DFT results

Compound; Symmetry; System; Functional; Remark; Result
crystalline InGaZnO₄ (R3m) containing 7.7×10²⁰ cm⁻³ of substitutional Al on 6.25% of the Zn positions; -; host crystal with unmixed Ga and Zn layers at its undoped r2SCAN lattice constants, regularly spaced neutral dopants, without spin-orbit effects; TASK on r²SCAN geometries; not checked against measurements; EF − E_CBM of the pure host at equal electron concentration with a homogeneous compensating background charge 0.925 eV
initially clean bixbyite Y₂O₃(111) with 4.6 O atoms per nm² each replaced by 2 Cl; -; removal of one surface atom as YCl3(g), surface area of 1.94 nm² per cell; r²SCAN+rVV10; "not checked against measurements; a rebuilt layer, which a real surface needn't reach; an upper bound"; energy cost of removal at the easiest site found, with any ligands abstracted from the surface 4.46 eV
gas-phase dissociative ionization e⁻ + ZnMe(OMe) → Zn(OMe)⁺ + CH3 + 2 e⁻; -; -; CCSD(T)//ωB97X-D3(BJ); not checked against measurements; 0 K thermochemical threshold energy 11.64 eV
amorphous oxide with a metal composition of In:Ga:Zn = 10:1:1; -; "In atom (bonded to 5 O; 3.85 Å from the defect) at interstitial H (charge +1; as a hydroxyl; nearest metals In at 2.6 Å, In at 2.7 Å, In at 2.8 Å, Ga at 3.0 Å and In at 3.2 Å)"; LAK on r²SCAN geometries; "such values missed their lab check, which had only other elements; a learned potential made the glass; the sign means little, as η is near 1"; ¹¹⁵In quadrupolar coupling constant C_Q 313 MHz
α-cristobalite SiO₂ (101) with silanol number αOH = 4.9 nm⁻² (single silanols); -; "surface O atom (bonded to Si, and to Zr of the adsorbate; 0.1 Å above the adsorbate-free surface's top heavy atom) beside reacted ZrCp(NMe2)3 (turned into C11H24N3Zr (with H from the slab, on O)), adsorbed at a surface density of 0.61 × 10¹⁴ per cm²"; r²SCAN on r²SCAN+rVV10 geometries; other products may be lower; "ground-state Bader charge of O -1.51 e; q_Bader(O) with the core hole (hole charge included) -0.86 e"
amorphous oxide with a metal composition of In:Ga:Zn = 2:2:1; -; O atom (bonded to 2 In and 1 Ga at 1.93 to 2.14 Å), pristine, quenched model 4; r²SCAN with semicore states; "such values missed their lab check; a learned potential made the glass"; ¹⁷O quadrupole coupling constant (C_Q) 5.01 MHz
germanium; Fd3̄m; ordered substitutional alloy with Mg occupying 1/16 of the Ge sites, F4̄3m Ge₁₅Mg cell, zero net charge, (111)[112̄] shear deformation with all other strains free to relax; r²SCAN; -; "τ_true at shear strain γ = 1.4% 0.36 GPa; τ_true at shear strain γ = 3.5% 0.87 GPa; τ_true at shear strain γ = 7% 1.74 GPa; τ_true at shear strain γ = 10.5% 2.59 GPa; τ_true at shear strain γ = 14% 3.34 GPa; τ_true at shear strain γ = 17.5% 3.97 GPa"
Si(100)-(2×1) with every dimer capped by one OH and one H, the OH groups aligned on one side of the row; -; "Cl atom (in AlCl; bonded to Al) of the adsorbed product of the step O-H* + O-AlCl2* → (O)2AlCl* + HCl (earlier: AlCl3 monomer binds at O-H and loses Cl as HCl), adsorbed at a surface density of 0.85 × 10¹⁴ per cm²"; r²SCAN on r²SCAN+rVV10 geometries; the product may have lower forms; "ground-state Bader charge of Cl -0.79 e; q_Bader(Cl) with the core hole (hole charge included) 0.05 e; Bader electrons gained by the adsorbate upon core-hole creation (overestimates the charge transfer) 0.16"
atomic F adsorbed on bare GaAs(110); -; coverage 0.74 per nm²; ωB97M-V//r²SCAN+rVV10; the same calculation in r2SCAN+rVV10 missed its lab check; "adsorption energy (negative if bound) -3.60 eV; adsorption energy referenced to half a gas-phase F₂ molecule -2.78 eV"
bare Mo(110) slab; -; inhibitor layer of butylphosphonic acid (bound by BuPO3H2 → PC4H10O3* + ½ H2), A = 1.54 nm² per cell; rev-vdW-DF2//r²SCAN+rVV10; "r2SCAN+rVV10 missed its lab check on layers' densities and losses; its electronic state is in doubt"; saturation uptake per unit area, until sites run out or further molecules gain over 2.0 eV less than the first 5.2 molecules per nm²
4H-silicon carbide; P6₃mc; Cl_C-Fᵢ pair, 4H polytype, charge +2, on the C site with 4 Si at 1.89 Å, atom: Si with 1 F at 1.83 Å, 3 C at 1.85 to 1.86 Å and 1 Cl at 2.49 Å, 1.8 Å from the defect; r²SCAN; -; "ground-state Bader charge of Si 2.74 e; shift in the QTAIM atomic charge of Si from its value in the defect-free crystal 0.01 e"
cleavage of the Ti–O bond by aqueous HF₂⁻ in the Ti(OH)₂F-OTi(OH)₃ cluster model of TiO₂; -; 3 added explicit waters, c(etchant) = 1 mol/L, via initial addition of the new group to the metal; r²SCAN-D4/SMD//B3LYP-D4; "this method missed its lab check; the change with temperature is unreliable; the metal has fewer neighbors than in many solids, so may react far more easily than its film; the metal may hold too few waters; ωB97M-V's barriers on metals are below measured ones; forms with a further bridge, which can be much lower, were left out"; decadic logarithm of the Eyring–Polanyi rate per bond in s⁻¹ at 80 °C with etchant at 1 mol dm⁻³ 4.6
the gas-phase ligand exchange TiBr4 + Si2H6 → TiHBr3 + SiH3SiH2Br; -; -; PBE0-D3(BJ)//ωB97X-D3(BJ); not checked against measurements; enthalpy of reaction at 298 K 92.2 kJ/mol
reaction Ru(cyclo[C(CH(CH3)2)CHCHC(CH2)CHCH])(tmm)* → Ru(tmm)* + cyclo[C(CH(CH3)2)CHCHC(CH2)CHCH]* on Ru(0001); -; tmm: trimethylenemethane; r²SCAN+rVV10//rev-vdW-DF2; this method puts whole depositions too far uphill; ΔrE for separately adsorbed species -0.30 eV
clean (101̄0)-oriented AlN surface; -; "N atom (in C6H18HfN3; bonded to 2 C and Hf, and to Al of the surface; one of 2 alike) of the adsorbed product of the step Hf(NMe2)4 → Hf(NMe2)3* + NMe2*, adsorbed at a surface density of 1.08 × 10¹⁴ per cm²"; r²SCAN on r²SCAN+rVV10 geometries; the product may have lower forms; "ground-state Bader charge of N -1.45 e; q_Bader(N) with the core hole (hole charge included) -1.29 e; Bader electrons gained by the adsorbate upon core-hole creation (overestimates the charge transfer) 0.20; spread of the N 1s initial-state shifts across like atoms (highest minus lowest) 0.08 eV"
the reaction CH3NCH* → CH3N* + CH* on Al/Sc-terminated Al3Sc(111); -; -; rev-vdW-DF2; not checked against measurements; ΔrE for separately adsorbed species -0.60 eV